DFT results

DFT (r2SCAN) run on Al4FeCa [Pmma] finished: net magnetization = 0.00 μB/atom
r²SCAN+rVV10 run on Mo(110)/BeTe(110) finished: shortest interatomic distance across the interface = 2.39 Å, interface dipole barrier = 0.242 eV
r²SCAN+rVV10 with HSE06 band edges run on P21 AsS2(100) on Cmcm Ta3N5(001) finished: valence-band edge of AsS2 above that of Ta3N5 = -0.0753 eV, conduction-band edge of AsS2 above that of Ta3N5 = -0.259 eV
r²SCAN+rVV10 run on Pt6Si5(001)/AgYTe2(100) (remark: this method failed a lab check: work of separation) finished: work of separation = 1.36 J m-2
r²SCAN+rVV10 run on Au(111)/CaMg2N2(0001) (remark: this method failed a lab check: work of separation) finished: work of separation = 1.35 J m-2
r²SCAN+rVV10 run on I4/mmm K2HgO2(001) on I41/a SrMoO4(001) finished: work of separation = 0.505 J m-2, shortest interatomic distance across the interface = 2.67 Å, interface dipole barrier = -2.36 eV
r²SCAN+rVV10 with HSE06 band edges run on cubic C(111) contacted by Au(111) (remark: this method failed a lab check: a barrier's change between two metals on one substrate) finished: φBn = 4.16 eV, φBp = 1.14 eV [observed: Au on C (diamond): Schottky barrier for holes = 1.71 eV (300 K)]
r²SCAN+rVV10 run on LaAsTe(001)/tetragonal BaTiO3(100) finished: work of separation = 1.53 J m-2, shortest interatomic distance across the interface = 2.49 Å, interface dipole barrier = -0.166 eV